DFT results

## amorphous germanium-tellurium-selenium (20 at.% Ge, 58 at.% Te and 22 at.% Se)
r²SCAN+rVV10 results
remark: a learned potential made the glass; this method failed its lab check; its conductivities tend to be low
κ_AF(300 K): 0.123 W m-1 K-1
thermal diffusivity at 300 K: 0.105 mm²/s